Calculated properties

When triclinic Sn2Ge7CSi2 (space group P1, no. 1) is calculated with DFT-r2SCAN (remark: doubtful: the cell and its end members may not have kept one structure), the energy relative to the composition-weighted average of SnGe4Si and SnC4Si in their Cm forms is 73.98 meV per atom.